Computed values

Crystal & Functional & Remark & Result \\
\hline
cubic Xe (110) on top of cubic HfPdSn (110) & r2SCAN+rVV10 & - & work of separation 0.267 J/m²; shortest distance across 3.22 Å; interface dipole -1.37 eV \\
cubic Li2Se (111) on top of tetragonal KInTe2 (100) & r2SCAN+rVV10 & - & work of separation 0.227 J/m²; shortest distance across 2.82 Å; interface dipole -0.107 eV \\
cubic PbS (100) on top of cubic RbH (100) & r2SCAN+rVV10 & - & work of separation 0.495 J/m²; shortest distance across 2.86 Å; interface dipole 2.18 eV \\
hexagonal NbN (10-10) on top of α-MoB (001) & r2SCAN+rVV10 & - & work of separation 2.56 J/m²; shortest distance across 1.47 Å; contact potential 0.872 eV \\
TiO2 (110) [P42/mnm] on top of trigonal Te (10-10), coincidence cell 2 & r2SCAN+rVV10 & - & work of separation 0.247 J/m²; shortest distance across 2.97 Å; interface dipole 0.342 eV \\
fcc Au (111) on top of cubic K2PtCl6 (111) & r2SCAN+rVV10 & this method failed a lab check: work of separation & work of separation 0.472 J/m² \\
cubic NaCl (100) on top of cubic ZrOS (110), coincidence cell 2 & r2SCAN+rVV10 & - & work of separation 0.520 J/m²; shortest distance across 2.53 Å; interface dipole -1.04 eV \\
cubic CaF2 (111) on top of cubic NaCl (100) & r2SCAN+rVV10 & - & work of separation 0.247 J/m²; shortest distance across 2.46 Å; interface dipole -0.316 eV \\
tetragonal CaHCl (001) on top of trigonal Sm2O2S (01-11) & r2SCAN+rVV10 & - & work of separation 0.559 J/m²; shortest distance across 2.61 Å; interface dipole 0.468 eV \\
F-43m GaSb(110) on Pnma SrGd2O4(001) & r2SCAN+rVV10 & - & work of separation 0.710 J/m²; shortest distance across 1.91 Å; interface dipole 1.26 eV \\
rutile RuO2 (110) on top of cubic Li2Te (110) & r2SCAN+rVV10 & this method failed a lab check: work of separation & work of separation 1.52 J/m² \\
C2/m Nb2Se(100) on F-43m ZnS(110) & r2SCAN+rVV10 & this method failed a lab check: work of separation & work of separation 0.941 J/m² \\
hexagonal LaGa2 (0001) on top of orthorhombic BaBr2 (001) & r2SCAN+rVV10 & this method failed a lab check: work of separation & work of separation 0.606 J/m² \\
β-Mo2N (001) on top of orthorhombic SrSnO3 (010) & r2SCAN+rVV10 & this method failed a lab check: work of separation & work of separation 2.87 J/m² \\
cubic ZnSe (110) on top of orthorhombic ScAlN2 (110) [wurtzite (10-10)] & r2SCAN+rVV10 & - & work of separation 1.05 J/m²; shortest distance across 1.97 Å; interface dipole 1.90 eV \\
cubic PrN (100) on top of cubic GeTe (100) & r2SCAN+rVV10 & - & work of separation 0.918 J/m²; shortest distance across 1.86 Å; interface dipole -1.43 eV \\
face-centered cubic Ag (111) on top of orthorhombic W2C (010) & r2SCAN+rVV10 & - & work of separation 2.89 J/m²; shortest distance across 2.23 Å \\
Fm-3m LiI(111) on Pmn21 Cu3PSe4(010) & r2SCAN+rVV10 & - & work of separation 0.338 J/m²; shortest distance across 2.58 Å; interface dipole 0.200 eV \\
trigonal MgO2H2 (0001) on top of 4H SiC (0001)B, coincidence cell 2 & r2SCAN+rVV10 & - & work of separation 1.18 J/m²; shortest distance across 1.76 Å; interface dipole -4.47 eV \\
pyrite-type CuS2 (100) on top of cubic NaCl (100) & r2SCAN+rVV10 & this method failed a lab check: work of separation & work of separation 0.355 J/m² \\
Pnma NaMgF3(001) on F-43m SiGe(110) & r2SCAN+rVV10 & - & work of separation 0.930 J/m²; shortest distance across 1.80 Å; interface dipole -2.21 eV \\
rutile IrO2 (100) on top of orthorhombic CaTiO3 (001) & r2SCAN+rVV10 & this method failed a lab check: work of separation & work of separation 2.45 J/m² \\
pyrochlore Ca2Ta2O7 (100) on top of tetragonal TlAlF4 (001) & r2SCAN+rVV10 & - & work of separation 1.16 J/m²; shortest distance across 2.19 Å; interface dipole 1.33 eV \\
P-3m1 MgCl2(0001) on F-43m GaN(110) & r2SCAN+rVV10 & - & work of separation 0.278 J/m²; shortest distance across 3.07 Å; interface dipole -0.355 eV \\
hexagonal ZnO (10-10) on top of 4H SiC (11-20) & r2SCAN+rVV10 & - & work of separation 2.80 J/m²; shortest distance across 1.70 Å; interface dipole -1.37 eV \\
P63/mmc C(0001) on P42/mnm GeO2(100) & r2SCAN+rVV10 & this method failed a lab check: work of separation & work of separation 0.315 J/m² \\
orthorhombic CaSO4 (100) on top of zircon-type CaCrO4 (100) & r2SCAN+rVV10 & - & work of separation 0.935 J/m²; shortest distance across 2.35 Å; interface dipole -0.00514 eV \\
cubic CoAl (110) on top of cubic SrTiO3 (110) & r2SCAN+rVV10 & this method failed a lab check: work of separation & work of separation 1.26 J/m² \\
tetragonal HfH2 (101) on top of cubic BeS (110) & r2SCAN+rVV10 & this method failed a lab check: work of separation & work of separation 0.752 J/m² \\
P63mc ZnO(10-10) on Pna21 CdP2(010), fit 4 & r2SCAN+rVV10 & - & work of separation 0.847 J/m²; shortest distance across 2.25 Å; interface dipole 0.0399 eV \\
hexagonal Ru (0001) on top of cubic MgPd (111), coincidence cell 2 & r2SCAN+rVV10 & - & work of separation 3.26 J/m²; shortest distance across 2.67 Å; contact potential 0.863 eV \\
cubic YH2 (111) on top of fcc Cu (100), coincidence cell 4 & r2SCAN+rVV10 & - & work of separation 2.04 J/m²; shortest distance across 1.71 Å; contact potential -1.69 eV \\